Computed values

With DFT (r2SCAN), we obtain for NaLaTi2O6 (sodium lanthanum titanate) in P4/mmm, No. 123 (with the lattice vectors of NaLaZr2O6) an average nearest-neighbor distance of 2.214 Å and an average nearest-neighbor distance at the 6-coordinate Ti site of 2.067 Å.
With DFT (PBEsol), we obtain for Au3Ag5 in Pm, No. 6 (+2% strain along the [100] axis, no transverse cell relaxation) an average nearest-neighbor distance of 2.852 Å, a shortest Au–X distance (X in the first shell) of 2.852 Å and a first-shell Au bond distance (max.) of 2.947 Å.
Calculations on Cu2InAlO4 in C2/m (+3% shear strain between [001] and [010]) with DFT (PBEsol) yield an average nearest-neighbor distance of 1.884 Å, a shortest Cu–X distance (X in the first shell) of 1.837 Å and a first-shell Cu bond distance (max.) of 1.843 Å.
Calculations on InGaY2N4 in P-42m (+1.5% biaxial strain in the (100) plane, other dimensions held) with DFT (PBE) yield an average nearest-neighbor distance of 2.134 Å, a shortest Y–X distance (X in the first shell) of 2.265 Å and a first-shell Y bond distance (max.) of 2.265 Å.
With DFT (r2SCAN), we obtain for Fe3Co2Ni in P4/mmm (+3.6% shear strain between [100] and [001]) an average nearest-neighbor distance of 2.422 Å, a shortest Co–X distance (X in the first shell) of 2.417 Å and a first-shell Co bond distance (max.) of 2.859 Å.
Calculations on Mg4GeSiO8 in F-43m, No. 216 (with the lattice vectors of Mg4SnSiO8) with DFT (PBEsol) yield an average nearest-neighbor distance of 1.850 Å and an average nearest-neighbor distance at the 4-coordinate Ge site of 1.806 Å.
With DFT (PBEsol), we obtain for Ta2NbGe3Si3 in C2 (+1.5% uniaxial strain along [100], other dimensions held) an average nearest-neighbor distance of 2.604 Å, a shortest Ge–X distance (X in the first shell) of 2.608 Å and a first-shell Ge bond distance (max.) of 2.878 Å.
Calculations on Ga3AlAsSb3 in R3m, No. 160 ((0001) in-plane biaxial strain of +3%, no out-of-plane cell relaxation) with DFT (PBEsol) yield an average nearest-neighbor distance of 2.619 Å, a shortest Ga–X distance (X in the first shell) of 2.491 Å and a first-shell Ga bond distance (max.) of 2.679 Å.
With DFT (PBEsol), we obtain for CsAlO2 (cesium aluminate) in Fd-3m, No. 227 ((001) in-plane biaxial strain of +2%, no out-of-plane cell relaxation) an average nearest-neighbor distance of 2.181 Å, a shortest Al–X distance (X in the first shell) of 1.782 Å and a first-shell Al bond distance (max.) of 1.782 Å.
Calculations on ThCr2Si2-type LaPd2As2 ((001) in-plane biaxial strain of +2%, no out-of-plane cell relaxation) with DFT-LDA yield an average nearest-neighbor distance of 2.686 Å, a shortest La–X distance (X in the first shell) of 3.314 Å and a first-shell La bond distance (max.) of 3.362 Å.
With DFT-LDA, we obtain for MnNiP in P-62m (+3% biaxial strain in the (0001) plane, other dimensions held) an average nearest-neighbor distance of 2.260 Å, a shortest Mn–X distance (X in the first shell) of 2.335 Å and a first-shell Mn bond distance (max.) of 2.659 Å.
Calculations on FeCl2 (ferrous chloride) in C2/m, No. 12 (with the lattice vectors of CuCl2) with rev-vdW-DF2 yield an average nearest-neighbor distance of 2.404 Å and an average nearest-neighbor distance at the 4-coordinate Fe site of 2.404 Å.
Calculations on HgZn3S4 in P3m1, No. 156 ((10-10) in-plane biaxial strain of +2%, no out-of-plane cell relaxation) with DFT (PBEsol) yield an average nearest-neighbor distance of 2.378 Å, a shortest Hg–X distance (X in the first shell) of 2.529 Å and a first-shell Hg bond distance (max.) of 2.540 Å.
With DFT (PBEsol), we obtain for LaLuSi2O7 in C2 (on the lattice of YLuSi2O7) an average nearest-neighbor distance of 1.732 Å and an average nearest-neighbor distance at the 6-coordinate La site of 2.373 Å.
Calculations on Cd4Se3Te in Cm (+2.25% shear strain between [010] and [100]) with DFT (r2SCAN) yield an average nearest-neighbor distance of 2.676 Å, a shortest Cd–X distance (X in the first shell) of 2.646 Å and a first-shell Cd bond distance (max.) of 2.826 Å.
With DFT (PBE), we obtain for Li2SrNb2O7 in Cmcm (+1.5% biaxial strain in the (001) plane, other dimensions held) an average nearest-neighbor distance of 2.033 Å, a shortest O–X distance (X in the first shell) of 1.875 Å and a first-shell O bond distance (max.) of 2.271 Å.
With DFT (PBEsol), we obtain for TbTe2 in P4/nmm, No. 129 ((001) in-plane biaxial strain of +2.25%, no out-of-plane cell relaxation) an average nearest-neighbor distance of 3.164 Å, a shortest Te–X distance (X in the first shell) of 3.152 Å and a first-shell Te bond distance (max.) of 3.316 Å.
Calculations on a sheet of BiPN2F2 with DFT (PBEsol) yield an average nearest-neighbor distance of 1.682 Å, a thickness t measured between outermost atomic centres of 4.515 Å and an average nearest-neighbor distance at the 4-coordinate P site of 1.589 Å.
With DFT (PBEsol), we obtain for cubic SFMO (at 2 GPa) an average nearest-neighbor distance of 2.097 Å.
Calculations on Cd4Hg2SSe5 in P3m1, No. 156 (+1% strain along the [0001] axis, no transverse cell relaxation) with DFT (r2SCAN) yield an average nearest-neighbor distance of 2.643 Å, a shortest Hg–X distance (X in the first shell) of 2.619 Å and a first-shell Hg bond distance (max.) of 2.698 Å.
With DFT (r2SCAN), we obtain for Ga3SbS4 in I4/mmm (-4.5% biaxial strain in the (001) plane, other dimensions held) an average nearest-neighbor distance of 2.589 Å, a shortest S–X distance (X in the first shell) of 2.581 Å and a first-shell S bond distance (max.) of 2.777 Å.
With PBE+D3(BJ), we obtain for β-gallium(II) sulfide ((0001) in-plane biaxial strain of +2%, no out-of-plane cell relaxation) an average nearest-neighbor distance of 2.376 Å, a shortest Ga–X distance (X in the first shell) of 2.376 Å and a first-shell Ga bond distance (max.) of 2.461 Å.
Calculations on LiMnS2 in R-3m, No. 166 ((10-10) in-plane biaxial strain of -2.25%, no out-of-plane cell relaxation) with DFT (PBE) (remark: not the ground state) yield an average nearest-neighbor distance of 2.455 Å, a shortest Mn–X distance (X in the first shell) of 2.422 Å and a first-shell Mn bond distance (max.) of 2.461 Å.
With DFT (r2SCAN), we obtain for AgBr (silver bromide) in Cmcm, No. 63 (with the lattice vectors of InBr) (remark: doubtful) an average nearest-neighbor distance of 2.649 Å and an average nearest-neighbor distance at the 7-coordinate Ag site of 3.383 Å.
Calculations on HfWO5 in Pmc21, No. 26 (with the lattice vectors of TiWO5) with DFT (PBEsol) yield an average nearest-neighbor distance of 1.841 Å and an average nearest-neighbor distance at the 4-coordinate Hf site of 1.949 Å.
With DFT (r2SCAN), we obtain for Sn9Si3O16 in C222 (+3% biaxial strain in the (001) plane, other dimensions held) an average nearest-neighbor distance of 1.923 Å, a shortest Si–X distance (X in the first shell) of 1.789 Å and a first-shell Si bond distance (max.) of 1.877 Å.
Calculations on MnFe2Pd4Ni5 in P4mm, No. 99 ((110) in-plane biaxial strain of -3.6%, no out-of-plane cell relaxation) with DFT (PBEsol) yield an average nearest-neighbor distance of 2.458 Å, a shortest Fe–X distance (X in the first shell) of 2.365 Å and a first-shell Fe bond distance (max.) of 2.624 Å.
Calculations on Ba3SrNb2O9 in P-3m1 (+4.5% shear strain between [1-100] and [11-20]) with DFT (PBE) yield an average nearest-neighbor distance of 2.167 Å, a shortest Ba–X distance (X in the first shell) of 2.779 Å and a first-shell Ba bond distance (max.) of 3.075 Å.
Calculations on ReMoO6 in Cmmm, No. 65 (with the lattice vectors of WMoO6) with DFT (PBE) yield an average nearest-neighbor distance of 1.894 Å and an average nearest-neighbor distance at the 6-coordinate Re site of 1.893 Å.
With DFT (PBEsol), we obtain for LaLuAl2O6 in Imm2, No. 44 ((100) in-plane biaxial strain of -1.5%, no out-of-plane cell relaxation) an average nearest-neighbor distance of 1.952 Å, a shortest La–X distance (X in the first shell) of 2.305 Å and a first-shell La bond distance (max.) of 2.469 Å.
Calculations on cubic perovskite BaNbO3 in Pm-3m, No. 221 (under +4.5% shear between [110] and [001]) with DFT (PBEsol) yield an average nearest-neighbor distance of 2.201 Å, a shortest O–X distance (X in the first shell) of 2.041 Å and a first-shell O bond distance (max.) of 2.041 Å.
Calculations on TiC (titanium carbide) in P63mc, No. 186 (with the lattice vectors of SnC) with DFT (PBEsol) yield an average nearest-neighbor distance of 2.153 Å and an average nearest-neighbor distance at the 4-coordinate Ti site of 2.179 Å.